DFT results

crystal & case & method & remark & max. PE over trajectory frames (perfect lattice taken as zero) [eV] \\
\hline
HfO₂ (hafnium dioxide) & recoil event initiated on the oxygen sublattice, monoclinic baddeleyite structure, axes a < b < c, β = 99°, bonded to 3 Hf, 192-atom cell at 0 K, kicked about 3° off the line of one of its bonds, away from that neighbour, 33° from pointing at a bonded neighbour, 112° from the c axis, on a line that passes 1.0 Å from the O atom 2.3 Å ahead, one trajectory after a recoil of 29.7 eV & PBEsol on r2SCAN geometries & not checked against measurements & 20.46 \\